DFT results

At the scalar-relativistic r²SCAN level, an isolated pair of neutral Ca and Bi atoms (lowest electronic state found) shows an energy gap between the two lowest electronic configurations found at 2.6 Å of 0.61 eV. At the HSE06 on r²SCAN geometries level, an H atom (neighbours Zn at 1.76 Å (which has 3 O), In at 1.89 Å (4 O); nearest O at 2.76 and 2.82 Å) at an O vacancy holding one H (charge +1; as H on metal; the missing O was bonded to 2 In, 1 Ga and 1 Zn; nearest metals In at 2.0 Å, Zn at 2.1 Å, Ga at 2.2 Å, In at 2.8 Å and Zn at 3.2 Å) in amorphous InGaZnO4 (remark: such values missed their lab check, which had only other elements; a learned potential made the glass) shows a ²H NMR quadrupolar coupling parameter C_Q of 0.048 MHz and a η (EFG) of 0.50. According to ωB97M(2) with measured sublimation enthalpies, the reaction RhH(PF3)4(g) + 4 O3(g) → Rh(s) + 4 POF3(g) + 1/2 H2(g) + 4 O2(g) (remark: the same calculation in ωB97M-V missed its lab check) has a Δ_rH(298 K) of -17.13 eV. At the r²SCAN with HSE06 band edges level, Co on Sc's site in ScAl7N8 in Cm (an ordered alloy) (remark: this method missed its lab check on levels) shows a 0–0 transition energy for hole capture starting from charge state -1 of 2.69 eV, a Franck–Condon relaxation energy on hole trapping by the -1 charge state of 0.51 eV, an average phonon energy for hole capture in charge state -1 of 87 meV, a Huang–Rhys factor (lower bound) for hole capture in the -1 charge state of 5.9, a classical barrier ΔE_b for non-radiative hole capture in the -1 charge state of 2.34 eV and a free-to-bound emission linewidth at 300 K (hole capture in charge state -1) of 0.51 eV. According to ωB97M-V//ωB97X-D3(BJ), the gas-phase reaction Ru(C2H5)Cp(CO)2 + SiH3OH → Ru(OSiH3)Cp(CO)2 + C2H6 (second reactant: a molecular model of a lone silanol, in its smallest model; surface modeled: silica) has a ratio of the Eckart tunneling-corrected to the uncorrected rate constant for the highest TS at 100 °C of 2.5, a ratio of the Eckart tunneling-corrected to the uncorrected rate constant for the highest TS at 200 °C of 1.7, a ratio of the Eckart tunneling-corrected to the uncorrected rate constant for the highest TS at 300 °C of 1.4 and a ratio of the Eckart tunneling-corrected to the uncorrected rate constant for the highest TS at 400 °C of 1.3. According to ωB97M-V//ωB97X-D3(BJ), gaseous As(NMe2) (name: (dimethylamido)arsenic) (remark: the singlet is spin-contaminated, so the true gap may differ much; a ground state's spin is unsure) has a relative electronic energy of the singlet (triplet = 0) of -0.01 eV. At the r²SCAN+rVV10 level, a shorted MIM structure with TiN(001) plates and a (001)-oriented P4mm BaTiO3 insulator (16 cation planes thick, ending in TiO2 below and BaO above, rock-salt TiN strained to fit the film, abrupt single-domain model, polarized away from the top interface) (remark: not checked against measurements; the electrode is strained by up to 6.1%; carriers spilled into the film in r2SCAN+rVV10, so barriers and fields reflect a pinned band edge, not the interface) shows a normalized out-of-plane polarization P/P_bulk in the middle of the film of 99 %. At the CCSD(T)//ωB97X-D3(BJ) level, electron-impact ion-pair formation from gas-phase HfFCl3 giving HfCl3⁺ and F⁻ (remark: not checked against measurements) shows a thermochemical threshold E_th(0 K) of 11.32 eV. According to PBE0-D3(BJ)//ωB97X-D3(BJ), the NBr2 + H⁺ + 2e⁻ channel in the electron ionization of gas-phase NHBr2 (remark: not checked against measurements) has a thermochemical threshold E_th(0 K) of 16.95 eV. At the r2SCAN meta-GGA level, β-Si3N4 (6h N site) shows a N–Si interatomic distance (3 closest Si neighbours) of 1.74 Å and a N–Si bond-stretching force constant (3 nearest Si neighbours) of 15.7 eV/Å². According to ωB97X-D3(BJ), gaseous CoClBr2⁺ (quartet, rearranged, cation of: dibromochlorocobalt) has a harmonic vibrational frequency of mode 2 of 6 (ascending order) of 69 cm-1, a harmonic vibrational frequency of mode 3 of 6 (ascending order) of 111 cm-1, a harmonic vibrational frequency of mode 4 of 6 (ascending order) of 165 cm-1, a harmonic vibrational frequency of mode 5 of 6 (ascending order) of 339 cm-1 and a harmonic vibrational frequency of mode 6 of 6 (ascending order) of 494 cm-1. At the LAK on r²SCAN geometries level, an O atom (bonded to 1 In and 3 Ga; 3.11 Å from the defect) at an O vacancy holding one H (charge +1; as H on metal; the missing O was bonded to 1 In and 2 Ga; nearest metals Ga at 1.9 Å, Ga at 2.0 Å, In at 2.3 Å, In at 3.3 Å and Ga at 3.5 Å) in amorphous In-Ga oxide (In:Ga = 1:2) (remark: such values missed their lab check; a learned potential made the glass) shows a ¹⁷O quadrupolar coupling constant C_Q of 1.83 MHz. According to RPBE on r²SCAN geometries, Ru in solid solution in WC (tungsten carbide) in P-6m2 (rich limits set by the pure elements or spontaneous vacancies, ignoring other compounds) (remark: the same calculation in r2SCAN missed its lab check) has an equilibrium activation energy Q for diffusion via W vacancies in the W-rich limit, measured from its lowest-energy site of 9.71 eV and an equilibrium E_a for W-vacancy-assisted diffusion from the ground-state site, C-rich of 9.30 eV. At the ωB97M-V/SMD//B3LYP-D4 level, aqueous-phase Si–O bond scission in the SiO2 cluster model Si(OH)2F-OSi(OH)3 by HF in the presence of HCl (3 further explicit waters, etchant at 1 mol/L, its parts already together, associative path) (remark: this method missed its lab check; in ωB97M-V/SMD it lies below a neighboring minimum, so is no barrier from that side) shows a Gibbs energy ΔG of transition state 2 (transfer of hydrogen) relative to the infinitely separated reactants at 25 °C of 20.1 kJ mol⁻¹. According to r2SCAN meta-GGA, an N vacancy in the near-interface region of SiO2 on polar-face GaN (3.9 Å into the GaN from interface 1, the Ga face, (0001), of GaN against SiO2, at a site bonded to 4 Ga) (remark: one site in one model; the same calculation in HSE06 missed its lab check) has a (+1/0) charge transition level above the VBM of GaN of 2.24 eV. According to rev-vdW-DF2//r²SCAN+rVV10, AlMe3 adsorbed on α-cristobalite SiO2(101) with 4.9 OCH3 per nm² (coverage 0.61 per nm², reacted: split into AlC2H6 (on O) and C2H6 (with CH3 from the surface, unbound), 1 Al-C bond opened) (remark: not checked against measurements; counts from the monomer, though the vapour can be largely dimers; other products may be lower) has an E_ads for reactive adsorption from the gas phase (negative if exothermic) of -3.00 eV.